Formula & Method & Minimum Ir(ads)-Ir(surf) bond distance [Å] & Minimum adsorbate–surface F–Ir distance [Å] & Maximum Ir–F bond distance in the adsorbate [Å] \\
\hline
IrF5 adsorbed on Ir(211) & rev-vdW-DF2 & 2.61 & 2.11 & 2.07 \\